First-principles data

Formula & Case & Functional & Remark & Ti 2p3/2 binding energy shift relative to the substrate peak [eV] \\
\hline
bare anatase TiO2(101) & surface Ti atom (bonded to 5 O, and to Cl of the adsorbate; 0.8 Å below the adsorbate-free surface's top heavy atom; one of 3 alike) beside intact adsorbed TiCl4, coverage 0.86 per nm² & PBEsol ΔSCF on r2SCAN+rVV10 geometries & its lab check passed, but had no case like this; less sure, as electrons probably drifted into a level that the hole pulls down; less sure for a transition metal in a compound & -0.05 \\